Within HSE06, the Cl–vacancy complex (Cl_O–V_Al) in corundum (Al2O3) (charge -1, spin 1/2, about C1 symmetry, nucleus: Al with 6 O at 1.82 to 2.00 Å, 1.88 Å from the atom with the most spin) (remark: the isotropic part lacks core polarization) is found to have a ²⁷Al principal hyperfine constant Aii (smallest in magnitude) of -15.9 MHz, an intermediate-magnitude principal value of the ²⁷Al hyperfine tensor of -19.9 MHz and a largest-magnitude principal value of the ²⁷Al hyperfine tensor of -20.1 MHz.

N on the Al site in wurtzite AlN (charge -2, spin 1, about Cs symmetry, nucleus: Al with 4 N at 1.88 to 1.89 Å, 4.47 Å from the atom with the most spin, mean of 2 alike) was studied in HSE06 (remark: the isotropic part lacks core polarization), where its ²⁷Al principal hyperfine constant Aii (smallest in magnitude) equals 2.04 MHz, its intermediate-magnitude principal value of the ²⁷Al hyperfine tensor equals 2.10 MHz and its largest-magnitude principal value of the ²⁷Al hyperfine tensor equals 3.20 MHz.